At the r²SCAN molecular dynamics level, the recoil ejection of O from the surface of initially bare cubic TaN(100), then modified (N replaced by O: 1.3 per nm²) (kick along the outward normal to the O atom, which has 1 O-Ta bond to the surface and is outermost, 0.77 nm² cell at 0 K, one trajectory after a recoil of 9.049 eV) shows a max. O restoring force of 7.55 eV/Å, a displacement of O along the outward surface normal at the maximum restoring force of 0.44 Å, an angle between the flight direction and the surface normal as the O comes clear of 3 degrees, a kinetic energy of O parallel to the surface at the moment of escape of 0.00 eV, an instantaneous kinetic energy of the substrate atoms as the O breaks clear of 0.08 eV and a largest substrate-atom displacement u_max at the instant the emitted O gets clear of 0.15 Å.